Simulation summary

With r2SCAN meta-GGA, we obtain for CoPd<sub>2</sub>Pt in P-6m2 a cell volume per atom of 14.2 Å3/atom.
Calculations on BeF<sub>6</sub>Mn<sub>2</sub> in Ccce with r2SCAN+U yield a cell volume per atom of 10.5 Å3/atom.
Calculations on N<sub>2</sub>OSr<sub>2</sub> in I4<sub>1</sub>/amd with HSE06 hybrid DFT yield a theoretical bandgap energy of 1.51 eV.
Calculations on Al<sub>2</sub>As<sub>5</sub>Ba<sub>2</sub>Fe<sub>2</sub>Li<sub>4</sub>P in Pmm2 with r2SCAN meta-GGA yield a mass per unit volume of 4.49 g/cm³ and a cohesive energy E<sub>c</sub> of 3.63 eV per atom.
With r2SCAN+rVV10, we obtain for Au<sub>2</sub>CuGeP<sub>2</sub> in P-1 a mass per unit volume of 9.20 g/cm³, an energy relative to competing phases of 50 meV per atom, a cohesive energy E<sub>c</sub> of 3.91 eV per atom and a DOS at E<sub>F</sub> of 0.19 per eV per atom.
Calculations on Cu15O12(AsO4)2 in P-1 with r2SCAN meta-GGA yield a cell volume per atom of 10.4 Å3/atom.
With r2SCAN meta-GGA, we obtain for BeSi<sub>2</sub>Y<sub>2</sub> in P4/mbm a magnetic moment per atom of 0.00 μB per atom.
With r2SCAN meta-GGA, we obtain for CuF<sub>7</sub>Ni in P-1 a cell volume per atom of 12.9 Å3/atom.